Calculated properties

We ran HSE06 on Nb on Si's site in alpha-quartz SiO2 (space group P3221) (net spin 1 μB at charge 0 and 2 μB at charge -1) (remark: such values missed their lab check) and found that its reorganization energy in charge state 0, from the optimized geometry of charge state -1 is 1.33 eV, its Huang–Rhys factor S for relaxation in charge state 0 from the geometry of charge state -1 is 34, its effective phonon energy ħΩ in charge state 0, along the 0/-1 configuration coordinate is 32 meV, its reorganization energy in charge state -1, from the optimized geometry of charge state 0 is 1.26 eV, its Huang–Rhys factor S for relaxation in charge state -1 from the geometry of charge state 0 is 31 and its effective phonon energy ħΩ in charge state -1, along the 0/-1 configuration coordinate is 33 meV. We ran RPBE//rev-vdW-DF2 on the reaction SiI2* → SiI* + I* on Si-terminated ZrSi2(021) (axes c < a < b) (remark: not checked against measurements) and found that its Δ$_{r}$E for separately adsorbed species is -1.11 eV. We ran PW6B95-D3(BJ)//ωB97X-D3(BJ) on the gas-phase reaction RuO4 + B(OH)(OSiH3)2 → RuO3(OB(OSiH3)2)(OH) (second reactant: a molecular model of boron's hydroxyl; surface modeled: silica) (remark: not checked against measurements; a species has a lower, rearranged form) and found that its enthalpy of reaction at 298 K is 110.7 kJ/mol. When the reaction SiHCl3(g) → SiHCl2* + Cl* (dissociative adsorption) at the two atoms of one dimer (bare Si and bare Si) on otherwise H-covered Si(001)-2×1 (2.36 nm² cell) is calculated with transition-state theory on HSE06-D3(BJ)//r2SCAN+rVV10 (remark: r2SCAN+rVV10 missed its lab check on barriers), the log k (base 10, s⁻¹) referenced to the adsorbed state, T = 800 °C is 11.2 and the log k (base 10, s⁻¹) referenced to the adsorbed state, T = 1000 °C is 11.3. We ran CCSD(T)//ωB97X-D3(BJ) on non-resonant production of the C⁺/I⁻ ion pair by electron impact on gaseous CI (remark: not checked against measurements) and found that its thermochemical reaction threshold ΔE(0 K) is 10.90 eV. When ScRh$_{3}$B (space group No. 221) (cell and coordinates from the r²SCAN meta-GGA) is calculated with r2SCAN, the ballistic conductance per unit area across the (001) plane is 0.628 ×10¹⁵ S/m², the ballistic conductance per unit area across the (110) plane is 0.587 ×10¹⁵ S/m² and the ballistic conductance per unit area across the (111) plane is 0.607 ×10¹⁵ S/m². We ran ωB97M-V/SMD//B3LYP-D4 on aqueous-phase H$_{3}$O⁺-mediated hydrolysis of the Si–N linkage in hydrogen-rich nitride or polysilazane modeled as the SiH$_{2}$(NH$_{2}$)-NHSiH$_{3}$ cluster (3 additional explicit water molecules, 1 M etchant, associative mechanism) (remark: this method missed its lab check) and found that its E$_{el}$(product complex) − E$_{el}$(separated reactants) is -139.7 kJ/mol. When dissociation of adsorbed SiCl$_{2}$F into SiCl$_{2}$* and F* on Si-terminated t-MoSi$_{2}$(112) (tetragonal) is calculated with RPBE//rev-vdW-DF2 (remark: not checked against measurements), the Δ$_{r}$E for separately adsorbed species is 0.00 eV. We ran r2SCAN+rVV10 on the reaction Mg-O + HF → Mg-F + H-O of one molecule with one Mg-O bond in amorphous phase of MgSiO$_{3}$ (for one reaction site picked to give a low-energy transition state, where O joining 1 Si and 1 Mg at 148° is displaced from Mg bonded to 5 O, breaking a 1.86 Å bond) (remark: this method missed its lab check on reaction energies; a learned potential made the glass; the search is unsure in glasses with a metal; the molecule falls apart with no barrier; the attacked bond doesn't fully break) and found that its energy of reaction from the separated gas molecule and glass, negative when energetically favored is -0.90 eV. We ran HSE06 on r2SCAN+rVV10 geometries on Pca21 Sr:ZrO$_{2}$ (6.25% Sr on the cation sublattice, 3.12% compensating V_O on the O sublattice, dopants filling adjacent (001) cation planes in sequence) (stress-free Zr$_{30}$Sr$_{2}$O$_{62}$ supercell, uniform ferroelectric switching through the tetragonal phase) (remark: not checked against measurements; the reversed state isn't stable) and found that its E$_{b}$ to reach the tetragonal phase is 8.8 meV per formula unit. When bulk tetragonal (P42/nmc) ZrO2 (clamped to the polar phase's lattice in its (100) plane, pseudocubic indices, fourfold axis in the plane along the polar phase's long axis) is calculated with TASK on r2SCAN+rVV10 geometries (remark: not checked against measurements), the theoretical band-gap energy is 5.35 eV. We ran transition-state theory on HSE06-D3(BJ)//r2SCAN+rVV10 on the reaction O-H* + Hf(NMe2)4 → O-Hf(NMe2)3* + HNMe2 (Hf(NMe2)4 = tetrakis(dimethylamido)hafnium) at a full inhibitor layer of (dimethylamino)trimethylsilane (bound by SiMe3(NMe2) + H* → SiC3H9* + C2H7N; 3.4 per nm²) on amorphous InGaZnO4 with 6.9 OH per nm² (1.16 nm² cell, gas at 10 Pa) (remark: not checked against measurements; a surface atom is drawn up, over an unknown barrier; an unconfirmed saddle; one patch of a glass that a learned potential made; the slab has a lower form; with estimated vibrations) and found that its log10 of the site-normalized net reaction rate in s⁻¹ at 150 °C, with competing channels neglected is -29.9, its log10 of the site-normalized net reaction rate in s⁻¹ at 250 °C, with competing channels neglected is -25.3 and its log10 of the site-normalized net reaction rate in s⁻¹ at 350 °C, with competing channels neglected is -22.1. When the Al adatom on Al-terminated θ-CuAl2(211) (ideal bulk truncation, energetically most favorable termination) is calculated with PBEsol + transition-state theory with r2SCAN vibrations (remark: the same calculation in r2SCAN missed its lab check on pure metals' adatoms; this ideal face wouldn't be stable in equilibrium), the log10 D of the defect itself, not weighted by its concentration, in cm²/s at 300 °C along [-111] is -7.3, the log10 of the mass-transfer surface diffusivity δ$_{s}$·D$_{s}$ in cm^3/s along [-111] at 100 °C, stoichiometric composition is -21.1, the log10 of the mass-transfer surface diffusivity δ$_{s}$·D$_{s}$ in cm^3/s along [-111] at 300 °C, stoichiometric composition is -16.8 and the log10 of the mass-transfer surface diffusivity δ$_{s}$·D$_{s}$ in cm^3/s along [-111] at 400 °C, stoichiometric composition is -15.6. When an O vacancy defect in ferroelectric orthorhombic HfO$_{2}$ (energetically preferred configuration in each charge state) is calculated with HSE06 (remark: the supercell may bias an open shell's anisotropy; its two charges lie on unlike sites or axes; not checked against measurements), the CTL (+2/+1) referenced to the valence band edge, cell volume changed hydrostatically by -1.5% is 3.682 eV, the CTL (+2/+1) referenced to the valence band edge, cell volume changed hydrostatically by +1.5% is 3.758 eV, the defect level E(+2/+1) − E$_{v}$, (001) biaxial strain of -2% is 3.497 eV, the defect level E(+2/+1) − E$_{v}$, uniaxially stressed along [100] to -1% strain is 3.702 eV and the defect level E(+2/+1) − E$_{v}$, uniaxially stressed along [100] to +1% strain is 3.743 eV. We ran r2SCAN on an O atom (bonded to 2 In and 1 Ga; 3.27 Å from the defect) at interstitial H (charge +1; as a hydroxyl; nearest metals In at 2.6 Å, Ga at 2.6 Å, In at 2.7 Å, Ga at 2.8 Å and In at 2.8 Å) in amorphous In-Ga-Zn oxide (In:Ga:Zn = 2:1:1) (remark: such values missed their lab check; a learned potential made the glass) and found that its ¹⁷O quadrupole coupling constant (C_Q) is 3.46 MHz and its EFG asymmetry parameter η is 0.70. We ran scalar-relativistic r2SCAN on a free pair of neutral titanium and cadmium atoms (lowest state found, referenced to the free atoms) (remark: not checked against measurements) and found that its interatomic potential at 0.7 Å is 573.6 eV, its interatomic potential at 0.8 Å is 341.3 eV and its interatomic potential at 0.9 Å is 213.3 eV. When Mn at the fcc Ir Σ5 (210)[001] symmetric tilt GB (solute on the Ir site 1.2 Å away from the interface plane, boundary area of 0.83 nm² per solute atom) is calculated with r2SCAN (remark: this method missed its lab check), the segregation energy from substitutional solution in bulk iridium (negative when the solute is bound) is -0.04 eV. When an ordered monolayer of the aminosilane C22H49NSi (O-H* + R-SiMe2(NMe2) → O-SiMe2R* + HNMe2, R = octadecyl) on 4H-SiC(0001), with one OH on each top Si atom is calculated with rev-vdW-DF2 (remark: this kind of calculation missed its lab check; on the hexagonally stacked one of this polytype's two terraces), the molecular areal density of lowest energy per molecule (candidates 2.04, 2.44 and 3.05) is 2.04 molecules/nm². We ran r2SCAN-D4/SMD//B3LYP-D4 on the aqueous cleavage of the Ge-Ge bond of Ge(GeH3)(OH)2-GeH3 (a cluster model of germanium) by OH⁻ with N(CH3)4⁺ (3 further explicit waters, etchant at 1 mol/L, its parts already together, associative path) (remark: this method missed its lab check; ωB97M-V's barriers for Ge and SiGe are far above those from measured etch rates) and found that its ΔG‡ at 25 °C (maximum rise in G from the reactants or any prior minimum) is 56.2 kJ/mol and its log10 of the pseudo-first-order Eyring rate constant per bond in s⁻¹ at 25 °C and 1 mol/L preassociated etchant is 2.9. We ran rev-vdW-DF2 on clean Si-Co-Si trilayer-terminated CoSi$_{2}$(111) with adsorbed HfI$_{4}$ (molecular adsorption, coverage 0.91 nm⁻²) (remark: not checked against measurements; at best metastable, as a reacted form is lower in r2SCAN+rVV10) and found that its ΔE$_{ads}$ (negative means binding) is -2.03 eV. We ran r2SCAN + spin-orbit coupling + Boltzmann transport with a constant mean free path on Pt$_{5}$GaP (space group No. 123) (cell and coordinates from the r²SCAN meta-GGA) (remark: not checked against measurements; the lattice has imaginary phonons at 295 K in one or more functionals) and found that its transverse orbital magnetoresistance Δρ/ρ at Bλ = 100 T nm (averaged over three axes) is 1.2 %, its transverse orbital magnetoresistance Δρ/ρ at Bλ = 1000 T nm (averaged over three axes) is 45 %, its three-axis-averaged longitudinal orbital magnetoresistance at Bλ = 100 T·nm is 0.28 % and its three-axis-averaged longitudinal orbital magnetoresistance at Bλ = 1000 T·nm is 10 %. We ran rev-vdW-DF2 on dissociation of adsorbed cyclo[C(CH$_{2}$)CHCHCHCH] into cyclo[C(CH$_{2}$)CCHCHCH]* and H* on Pt(111) (remark: this method missed its lab check) and found that its forward barrier E$_{a}$,fwd, referenced to the adsorbed reactant is 1.46 eV and its E$_{TS}$ − E(gas-phase reactant) is -1.89 eV. We ran r2SCAN+rVV10 on AlMe2Cl adsorbed on β-Si3N4(0001) with 6.0 OH and 6.0 NH per nm² (molecular adsorption, coverage 0.67 nm⁻²) (remark: not checked against measurements; counts from the monomer, though the vapour can be largely dimers; the surface is metastable, as it has a lower form; a bond of the surface opens) and found that its ΔE$_{ads}$ (negative means binding) is -1.60 eV. When the reaction Cl* + H* → HCl(g) (recombinative desorption) at the two atoms of one dimer (Ge-Cl and Ge-H) on otherwise clean 2×1-reconstructed Ge(001) under an in-plane strain of −1.5% (2.48 nm² simulation cell) is calculated with transition-state theory on HSE06-D3(BJ)//r2SCAN+rVV10 (remark: r2SCAN+rVV10 missed its lab check on barriers; the products lie above the transition state), the log10 of the rate constant in s⁻¹ at 300 °C is -0.8, the log10 of the rate constant in s⁻¹ at 400 °C is 1.2 and the log10 of the rate constant in s⁻¹ at 500 °C is 2.8. When t-phase ZrO$_{2}$ (P42/nmc) with 12.5 cation % Y filled layer by layer into adjacent cation planes stacked along [010] of the polar phase and compensating vacancies at 3.12% of the O positions (Zr$_{28}$Y$_{4}$O$_{62}$ supercell, zero stress) is calculated with HSE06 on r2SCAN+rVV10 geometries (remark: the same calculation in r2SCAN+rVV10 missed its lab check; the polar phase is strongly distorted), the ΔE relative to the polar Pca2_1 phase is -13.7 meV per formula unit. When the homogeneous gas-phase protolytic reaction between TiBr$_{4}$ and HI producing TiBr$_{3}$I and HBr is calculated with ωB97X-D3(BJ), the Ti–Br bond distance (reacting bond, first reactant) is 2.30 Å, the BO_Mayer(Ti–Br) of the reacting bond in reactant 1 is 1.24, the atomic charge of Ti in the first reactant from Hirshfeld population analysis is 0.30 e, the separation between the H and I atoms of the second reactant's reacting bond is 1.61 Å and the Mayer bond index for the H-I bond that reacts in the second reactant is 0.99. When a 5-layer stack of GaSe in AbbA BccB CaaC AbbA BccB stacking (bottom-up stacking notation, uppercase anions) is calculated with r2SCAN+rVV10 (remark: not checked against measurements), the E$_{CBM}$(Γ) − E$_{vac}$ (top side) is -3.839 eV, the fraction of the CBM state localized on layer 1 from the bottom is 17 %, the fraction of the CBM state localized on layer 2 from the bottom is 27 %, the fraction of the CBM state localized on layer 3 from the bottom is 27 %, the fraction of the CBM state localized on layer 4 from the bottom is 19 % and the fraction of the CBM state localized on layer 5 from the bottom is 9 %. When interstitial oxygen in amorphous indium gallium zinc oxide (In:Ga:Zn = 3:1:2) (at a site where it rests at charge 0 as a peroxide ion, with O bonded to Ga at 1.95 Å, Zn at 2.38 Å, and O bonded to Zn at 1.98 Å, In at 2.40 Å, In at 2.50 Å, Fermi level at the conduction band minimum, against ½O2) is calculated with HSE06 (remark: a learned potential made the glass; not checked against measurements, and a related check on crystals missed; one site in one model; includes a lasting rearrangement of the glass), the defect formation energy, q = -2 is -0.74 eV. We ran r2SCAN on the fluorine-on-oxygen substitutional defect in amorphous indium-gallium-zinc oxide (In:Ga:Zn molar ratio of 4:1:1) (charge -1, as a fluoride ion, with two electrons trapped near it, with F bonded to Zn at 2.08 Å, Ga at 2.18 Å, In at 2.36 Å, In at 2.46 Å) (remark: a learned potential made the glass; in a larger cell the conduction band may take its electrons) and found that its highest harmonic frequency from a partial Hessian of the defect atoms only is 295 cm⁻¹ and its q$_{Bader}$ of that F is -0.82 e. We ran r2SCAN + spin-orbit coupling on Ba$_{3}$Pt$_{4}$Al$_{4}$ (space group No. 63) (r2SCAN-optimized geometry with lattice parameters b < a < c) and found that its ρλ along the a axis at constant λ is 30.8 ×10⁻¹⁶ Ω m², its ρλ along the b axis at constant λ is 46.5 ×10⁻¹⁶ Ω m², its ρλ along the c axis at constant λ is 34.3 ×10⁻¹⁶ Ω m² and its product of bulk resistivity and electron mean free path ρ$_{0λ}$ (constant λ, conductivity averaged over directions) is 36.1 ×10⁻¹⁶ Ω m². When Y-O bond scission in Y(OH)$_{2}$(H$_{2}$O)-OSi(OH)$_{3}$ (Y silicate cluster model) by aqueous HF in the presence of H$_{3}$O⁺ (1 M preassembled etchant plus 3 more explicit water molecules, initial binding of the incoming ligand at the metal, not the lowest channel identified) is calculated with LC-ωPBE-D3(BJ)/SMD//B3LYP-D4 (remark: this method missed its lab check; the metal has fewer neighbors than in many solids, so may react far more easily than its film; the metal may hold too few waters; ωB97M-V's barriers on metals are below measured ones; forms with a further bridge, which can be much lower, were left out), the ΔG‡ at 25 °C (maximum rise in G from the reactants or any prior minimum) is 46.9 kJ/mol. We ran r2SCAN+rVV10 on cubic zinc-blende AlN with Si substituted on 18.8% of the cation sites and 6.25% of the cation sites left vacant for charge compensation (unstressed, disorder represented by a single Al$_{36}$Si$_{9}$N$_{48}$ quasirandom cell) (remark: not checked against measurements) and found that its a is 4.329 Å.